Calculated properties

Fe2Ga3 (0001) [P-3m1, #164], 14.6 Å thick film
functional: DFT (PBEsol)
vacuum work function: 4.54 eV

AuSn4 (110) [I41/a, #88], 8.8 Å thick film
functional: DFT (PBEsol)
vacuum work function: 4.12 eV

La2Au2Al [P4/mbm, #127]
functional: DFT (PBEsol)
heat of formation: -0.69 eV atom⁻¹

RbCrSe2 (11-20) [R3m, #160], 7.6 Å thick film
functional: HSE06 hybrid DFT
largest local magnetic moment (spin contribution): 3.297 μB

Li2CrF6 [P42/mnm, #136]
functional: LDA+U
calculated HOMO-LUMO gap: 1.238 eV

Ti2V3Al [Amm2, #38]
functional: PET-MAD-S 1.6 (machine-learned potential)
cell volume per atom: 14.9 Å³/atom

Cu3AsS4 [P-43m, #215]
functional: DFT-LDA
density of states within about 0.4 eV of the Fermi energy: 0.398 states/eV per atom

Ag2CdSiTe4 [I-42m]
functional: MS-PBEl
electron effective mass: 0.08 m₀